At the rev-vdW-DF2 level, a neutral Te-on-Ga antisite in Ge2SbGaTe5 in P3m1 (36-atom cell, from the pure elements) shows an energy of formation of 0.6 eV.
According to MACE-MPA-0 (machine-learned potential), Ge substituting for Ga in In3AlGa2P3As3 in Cm (1 in 8) has a substitution energy E_sub of 1.1 eV.
According to PW91, NiPdIr2Si4 in No. 6 (remark: doubtful: it includes the strain energy of another functional's geometry) has a ΔEf of -0.6 eV/atom.
At the revPBE+D3 level, the (11-20) surface of CdZnSeTe in R3m (19.7 Å film) shows a calculated electronic band gap of 1.3 eV.